Simulation summary

- β-Ga2O3:Al (C2/m) with [Al] = 1.6×10²¹ cm⁻³ (4.17% of the Ga sites), neutral dopant in a periodic supercell, site coordinated by 6 O, undoped r2SCAN lattice parameters, C_s site symmetry, without SOC: LAK on r2SCAN geometries (remark: not checked against measurements; another form is close in energy, and other methods may prefer it) M_rms·V_cell for dopant scattering of electrons (q = 0.67 Å⁻¹, states 1.21 eV from E_c) 21 eV Å³